Compound, Symmetry, Case, Theory, Result
AlCu2InTe4, "I-4, No. 82", -, SevenNet-l3i5+D3(BJ) (machine-learned potential), lowest optical phonon at the zone centre (negative if imaginary) 50.14 cm⁻¹
FRb, -, nanosheet, WC, electron affinity 0.7 eV
TaNbN2, C2/m, +3% biaxial strain in the (001) plane, DFT-PBE, volume 11 Å³ per atom
NbO2, "Pbca, No. 61", -, DFT-PBEsol, density of states within about 0.4 eV of the Fermi level 0.544 states/eV per atom